* monoclinic HfZrSi$_2$C$_4$ (space group Cm, monoclinic): r²SCAN+rVV10 excess enthalpy over a mechanical mixture of Cm HfSiC$_2$ and Cm ZrSiC$_2$ -0.187 meV atom⁻¹